First-principles data

At the rev-vdW-DF2 level, the H-transfer step from adsorbed CCOH to the Ru(10-15) surface, CCOH* → CCO* + H* shows a O-H distance in the transition state (breaking bond) of 1.43 Å, a magnitude of the transition state's imaginary frequency (rigid slab) of 1290 cm-1, a net Bader charge on the adsorbate in the transition state of -0.86 e and a zero-point correction to the forward barrier of -0.20 eV.

At the rev-vdW-DF2 level, hydrogen transfer from adsorbed COH to the Si-terminated (10-11) surface of hexagonal MoSi2 to form adsorbed CO shows a O-H distance in the transition state (breaking bond) of 1.31 Å, a magnitude of the transition state's imaginary frequency (rigid slab) of 1543 cm-1, a net Bader charge on the adsorbate in the transition state of -0.83 e and a zero-point correction to the forward barrier of -0.18 eV.

According to rev-vdW-DF2, H transfer from H2O* to hfac* to form Hhfac* and OH* on the Rh(111) surface (Hhfac: hexafluoroacetylacetone (enol), hfac: hexafluoroacetylacetonate) (remark: the saddle is mainly another motion than the bond's breaking) has a O-H distance in the transition state (breaking bond) of 1.41 Å, a O-H distance in the transition state (forming bond) of 1.07 Å, a magnitude of the transition state's imaginary frequency (rigid slab) of 57 cm-1, a net Bader charge on the adsorbate in the transition state of -1.11 e and a zero-point correction to the forward barrier of -0.01 eV.

At the rev-vdW-DF2 level, the OH(a) → H(a) + O(a) dissociation step on the Ir(111) facet shows a O-H distance in the transition state (breaking bond) of 1.43 Å, a magnitude of the transition state's imaginary frequency (rigid slab) of 1202 cm-1, a net Bader charge on the adsorbate in the transition state of -0.54 e and a zero-point correction to the forward barrier of -0.17 eV.

According to rev-vdW-DF2, COH_ad → CO_ad + H_ad on TiSi2(021) (C49 phase, Si termination, axes b > c > a) has a O-H distance in the transition state (breaking bond) of 1.25 Å, a magnitude of the transition state's imaginary frequency (rigid slab) of 1216 cm-1, a net Bader charge on the adsorbate in the transition state of -1.32 e and a zero-point correction to the forward barrier of -0.17 eV.

According to rev-vdW-DF2, the H-transfer step from adsorbed CH2OH to the Mo(321) surface, CH2OH* → HCHO* + H* has a O-H distance in the transition state (breaking bond) of 1.34 Å, a magnitude of the transition state's imaginary frequency (rigid slab) of 1369 cm-1, a net Bader charge on the adsorbate in the transition state of -0.76 e and a zero-point correction to the forward barrier of -0.22 eV.